| Crystal | Case | Functional | Remark | Result |
|---|---|---|---|---|
| Zn(C2H5)F* → ZnF* + C2H5* on Mo(110) | - | rev-vdW-DF2 | this method puts whole depositions too far uphill | Δ_rE for separately adsorbed species -0.89 eV |
| a-HfO2/a-InGaZnO4 interface with a nearby oxygen vacancy | site in the amorphous HfO2 film, 4.3 Å off interface 1, CN = 3 (Hf) | HISS | one site in one model; one charge is only metastable; a nearby site is lower; a lower state of another sort isn't counted; includes a wider rearrangement of the stack; a charge may be bound only by the small cell; a lower structure may be missing; the same calculation in HSE06 missed its lab check | thermodynamic transition level ε(+2/0) relative to the valence band maximum of amorphous InGaZnO4 4.92 eV |
| B interstitial at the (103)[010] symmetric tilt GB in C11b WSi2 | lowest-energy site, one solute atom per 1.00 nm² | DFT (r2SCAN) | - | minimum B-Si distance from the solute 1.92 Å; minimum B-W distance from the solute 2.19 Å; net Bader charge of the B solute -2.41 e; Voronoi atomic volume of segregated B 8.9 Å^3 |
| gas-phase DEA reaction AlHF + e⁻ → AlH⁻ + F | - | r²SCAN-D4//ωB97X-D3(BJ) | not checked against measurements | reaction threshold energy from thermochemistry at 0 K 5.13 eV |
| SiH3Cl on Si-terminated C54-TiSi2(111) | - | r²SCAN+rVV10//rev-vdW-DF2 | the same calculation in rev-vdW-DF2 missed its lab check; a pose with a barely broken bond is lower; some starts fell apart, so it may be short-lived | ΔE_ads (negative for stable adsorption) -0.28 eV; formation energy relative to SiH4(g), HCl(g) and H2(g) -1.07 eV |
| the 180° domain wall on (31-40) in wurtzite AlN | an IDB* with a kink every 3½ cells, whose step moves those kinks, at +4% biaxial strain across the polar axis | r²SCAN+rVV10 | not checked against measurements; small changes of the gap are unreliable | calculated bandgap (of a single domain, on the supercell's k-mesh) 4.06 eV; calculated bandgap (with the walls, on the supercell's k-mesh) 3.96 eV; VBM shift relative to a single domain 0.07 eV; CBO relative to a single domain -0.03 eV |
| wurtzite AlN with B on 12.5% of the cation sites and Gd on 12.5% of the cation sites | stress-free, one quasi-random Al36B6Gd6N48 cell | DFT (PBEsol) | - | basal-plane static dielectric constant at fixed strain 10.68; c-axis static dielectric constant, strain-clamped 12.15 |
| thermal ALD of RuAl on Al-terminated RuAl(100) from Ru(tmm)(CO)3, then Al(CH3)2Cl, then H2 | doses: 10 Pa for 2 s then 100 Pa for 10 s then 100 Pa for 10 s, with 5 s purges, tmm: trimethylenemethane | a mean-field microkinetic model on optB88-vdW//rev-vdW-DF2 (worse than guessing on published processes) | this model missed its lab check; growth from the precursor alone may be false; the model has no sink for the precursor's carbon, so any that stays limits growth; self-limited growth, off the film's composition, with solid C favoured | net growth per cycle (GPC) of Al at 400 °C 1.1 atoms/nm²; net growth per cycle (GPC) of Ru at 400 °C 0.53 atoms/nm² |